Calculated properties

DFT (r2SCAN) run on (100)-oriented BP surface (F-43m), 18.1 Å slab, cut between atomic planes 1.13 Å apart, with P outermost on one side and B on the other, reconstructed in a cell of 3.21 × 6.41 Å, on the side cut with B outermost, for the outermost B atom (remark: may depend on the slab's thickness) finished: QTAIM atomic charge = 0.65 e, closest B–B separation = 1.648 angstrom
DFT (r2SCAN) run on (110)-oriented SrTiO3 surface (Pm-3m), cubic perovskite structure, 16.6 Å slab, with a stepped cut in a cell of 5.52 × 7.81 Å, for the Sr atom 1.03 Å below the outermost atom (remark: in r2SCAN the structure is unstable, or nearly so, even before it's strained; may depend on the slab's thickness) finished: QTAIM atomic charge = 1.62 e, minimum Sr-O distance = 2.476 angstrom
DFT (r2SCAN) run on LiF (Fm-3m), (111) surface, 16.1 Å slab, with a stepped cut in a cell of 5.64 × 5.64 Å at 60°, on one of the slab's two faces, for the F atom 0.88 Å below the outermost atom (remark: a lower structure may be missing; may depend on the slab's thickness) finished: QTAIM atomic charge = -0.91 e, minimum F-Li distance = 1.772 angstrom
DFT (r2SCAN) run on (110)-oriented TaN surface (Fm-3m), 15.5 Å slab, a cut that shares one atomic plane's atoms between the two sides, with N outermost on one side and Ta on the other, reconstructed in a cell of 3.11 × 8.79 Å, on the side cut with Ta outermost, for the outermost N atom (remark: in r2SCAN the structure is unstable, or nearly so, even before it's strained; may depend on the slab's thickness; r2SCAN probably overstates the clean faces' magnetism; the clean faces are a reconstruction, which may need heat to form; the slab may have begun to change phase, so it may depend on the thickness; the slab has begun to turn into another phase) finished: QTAIM atomic charge = -1.51 e, minimum N-Ta distance = 1.97 angstrom
DFT (r2SCAN) run on (111)-oriented ZrN surface (Fm-3m), 15.9 Å slab, with a stepped cut in a cell of 6.49 × 6.49 Å at 60°, on one of the slab's two faces, for the Zr atom 1.08 Å below the outermost atom (remark: r2SCAN probably overstates the clean faces' magnetism) finished: QTAIM atomic charge = 1.73 e, minimum Zr-N distance = 2.075 angstrom, atomic moment μat = 0.00 μ_B
DFT (r2SCAN) run on (100)-oriented BeSe surface (F-43m), 18.1 Å slab, with a stepped cut in a cell of 5.17 × 5.17 Å, for the outermost Be atom (remark: may depend on the slab's thickness) finished: QTAIM atomic charge = 1.60 e, minimum Be-Se distance = 1.992 angstrom
DFT (r2SCAN) run on (110)-oriented BaSnO3 surface (Pm-3m), cubic perovskite structure, 17.5 Å slab, with a stepped cut in a cell of 5.84 × 8.27 Å, for the O atom 2.36 Å below the outermost atom (remark: may depend on the slab's thickness) finished: QTAIM atomic charge = -1.35 e, minimum O-Sn distance = 2.088 angstrom
DFT (r2SCAN) run on NaCl (Fm-3m), (210) surface, 16.3 Å slab, with a stepped cut in a cell of 5.60 × 12.52 Å, for the outermost Cl atom finished: QTAIM atomic charge = -0.89 e, minimum Cl-Na distance = 2.738 angstrom